compound & case & functional & remark & energy barrier measured from the adsorbed state [eV] & ΔE$_{TS}$ with reactants at infinite separation as reference [eV] & ΔE‡_rev (adsorbed products) [eV] & overall reaction barrier, maximum energy rise from any state to a subsequent state, including product desorption [eV] \\
\hline
α-cristobalite SiO2(101) with 4.9 single silanols per nm² & reaction O-Co(C5H5)* + H2O + H2O → O-Co(OH)* + CpH + H2O (co-reactant's ligand exchange; following O-H* + CoCp2 → O-Co(C5H5)* + CpH; the grafted Co is bonded to one O and one OH of the surface), 1.63 nm² cell & HSE06-D3(BJ)//r2SCAN+rVV10 & r2SCAN+rVV10 missed its lab check on barriers; a spin crossing wasn't calculated; the reference surface isn't in its lowest form; the reference surface relaxed to a lower form & 1.98 & 0.45 & 0.66 & 2.06 \\